Computed values

C4H4Cl2 (P-1) (at 6 GPa) was studied in HSE06+D3, where its computed band gap equals 2.87 eV.

Cs2AuAs (Cmcm) was studied in evGW0@r2SCAN, where its computed smallest direct gap equals 1.805 eV.

Within r²SCAN, ordered NiSn0.25Si0.75 (Cmm2) (on the lattice of Ni4GeSi3) is found to have a density of states within about 0.2 eV of the Fermi level of 0.264 states/eV per atom.

Within r²SCAN, Hf4ZrS6Se4 (P3m1) (at 2 GPa) is found to have a hole mass (harmonic mean over directions) of 0.333 m_e.